DFT results

compound & space group & system & functional & result \\
\hline
InBPSb & #160 & +3% biaxial strain in the (0001) plane & optB88-vdW & energy relative to the unstrained cell 18.04 meV/atom; mean in-plane stress, positive in tension 3.942 GPa \\
GaBAs$_2$ & #115 & +2.4% biaxial strain in the (001) plane, other dimensions held & MACE-MPA-0 (machine-learned potential) & energy relative to the unstrained cell 10.88 meV/atom; mean in-plane stress, positive in tension 3.745 GPa \\
cubic ZnSe & - & +2% biaxial strain in the (111) plane, other dimensions held & RPBE & energy relative to the unstrained cell 6.694 meV/atom; mean in-plane stress, positive in tension 2.084 GPa \\
zinc-blende GaAs & - & -1.2% uniaxial strain along [110] & GFN1-xTB (tight binding) & energy relative to the unstrained cell 0.828 meV/atom; uniaxial stress, positive in tension -0.951 GPa \\